## hydroxyl-covered (0001) face of alpha-Al₂O₃ with 15.3 bridged OH groups/nm², band of the O-H stretch of weakly hydrogen-bonded OH bonded to two Al (one mode per cell) at the reacting site after the step O-H* + O-HfCl3* → (O)2HfCl2* + HCl (earlier: HfCl4 binds at O-H and loses Cl as HCl), cell covering 1.4 square nanometres
r2SCAN+rVV10 results
remark: the product may have lower forms
average length of the stretching bonds: 0.969 Å
Cartesian IFC between the bonded atoms in the bond direction: 44.9 eV/Å²
HB length (H...Cl): 2.29 Å

## an O vacancy in amorphous In-Ga oxide (In:Ga = 2:1), 180-atom sample no. 7
r²SCAN results
remark: a learned potential made the glass; not checked against measurements; the RPA puts such levels lower in energy
E_CBM − ε(+2/0), each charge state in its own ground-state site: -0.68 eV

## solid C6H18Ge2S (SMILES [CH3][Ge]([CH3])([CH3])[S][Ge]([CH3])([CH3])[CH3]), molecular crystal, space group C2/c, 2 formula units per primitive cell, hypothetical packing copied from the Si analogue
rev-vdW-DF2 results
remark: this method missed its lab check on differences between like compounds; this functional's sublimation energies depend on the pseudopotentials
sublimation energy excluding zero-point and thermal contributions: 81.2 kJ mol⁻¹
heat of sublimation at 298 K: 76.5 kJ mol⁻¹
cohesive energy of the crystal relative to unrelaxed molecules: 85.1 kJ mol⁻¹
intramolecular energy change on going from the crystal conformation to the relaxed gas-phase conformation: -3.8 kJ mol⁻¹

## P-for-Al substitution at the Σ7 (321)[1̄11] STGB of CsCl-type NiAl, segregation site: most compressed Al, boundary area per solute atom = 0.92 nm²
r²SCAN results
remark: not checked against measurements
impurity segregation energy with respect to a substitutional lattice site in bulk NiAl (negative if bound): -1.02 eV

## interstitial Cl in amorphous In-Ga-Zn oxide (In:Ga:Zn = 1:1:4), at a site where it rests at charge -1 as a chloride ion, with Cl bonded to Zn at 2.50 Å, Zn at 2.83 Å, In at 2.84 Å, Fermi level at the conduction band minimum, against ½Cl2
HISS results
remark: a learned potential made the glass; not checked against measurements; one site in one model
E_f (q = -1): -1.56 eV

## gaseous InH3(CO), name: carbonyltrihydridoindium
ωB97X-D3(BJ) results
Hirshfeld charge of the indium atom: 0.34 e
partial charge per H atom (Hirshfeld): -0.15 e
Hirshfeld (stockholder) charge of bound CO: 0.13 e

## an interstitial N2 molecule in amorphous In-Ga-Zn oxide (In:Ga:Zn = 1:3:2), charge 0, as an N2 molecule, with N bonded to no metal, and N bonded to no metal
r²SCAN results
remark: a learned potential made the glass
N–N bond distance: 1.093 Å
highest harmonic LVM wavenumber of the defect in a rigid host: 2403 cm-1
average net Bader charge on that N: -0.03 e

## Cl⁺ fragment ion production via e⁻ + SnCl₂I → SnClI + Cl⁺ + 2e⁻ in the gas phase
ωB97M-V//ωB97X-D3(BJ) results
remark: not checked against measurements
reaction threshold energy from thermochemistry at 0 K: 15.00 eV